compound & symmetry & system & theory & remark & result \\
\hline
gallium aluminum arsenide Ga$_{4}$Al$_{3}$As$_{7}$ & C2, No. 5 & C2 ordering, 48% unlike pairs & rev-vdW-DF2 & doubtful: it includes the strain energy of another functional's geometry & energy relative to the C2 ordering with 62% unlike pairs -0.942 meV atom⁻¹ \\
Mg3Zn2Te5 & Cm & on the lattice of Cd3Zn2Te5 & PBEsol & - & directionally averaged hole effective mass (harmonic mean) 0.304 m_0 \\
barium strontium niobium oxide Ba$_{3}$SrNb$_{2}$O$_{9}$ & P$\bar{3}$m1, No. 164 & - & r2SCAN & doubtful & directionally averaged hole effective mass (harmonic mean) 1.844 m_0 \\
orthorhombic Ta$_{3}$N$_{5}$ & - & ε_[001] = +3%, uniaxial & r2SCAN & - & directionally averaged hole effective mass (harmonic mean) 0.548 m_0; strain energy per atom 11.04 meV atom⁻¹; uniaxial tensile stress (negative in compression) 9.221 GPa \\
C$_{4}$Cl$_{3}$CoO$_{4}$Ge & R3, No. 146 & - & r2SCAN+D3(BJ) & - & shear modulus (VRH average) 3.93 GPa; modulus of elasticity (Hill average) 10.30 GPa; stiffness matrix element C11 15.54 GPa; stiffness matrix element C12 8.50 GPa; stiffness matrix element C13 2.31 GPa \\
Fe3Co3Pt2 & Fmmm & -2.25% biaxial strain in the (010) plane & PBEsol & - & mean atomic volume 12 A^3/atom \\
indium gallium aluminum nitride In$_{2}$GaAlN$_{4}$ & Imm2, No. 44 & (001) plane strained biaxially by +2%, remaining dimensions unchanged & SevenNet-l3i5 (machine-learned potential) & - & strain energy per atom 9.086 meV atom⁻¹; mean in-plane normal stress in the tension-positive convention 5.106 GPa \\
lutetium niobium vanadium oxide Lu$_{2}$NbVO$_{8}$ & C2, No. 5 & under 4.5 GPa & r2SCAN & - & median ħω of optical transitions 7.683 eV \\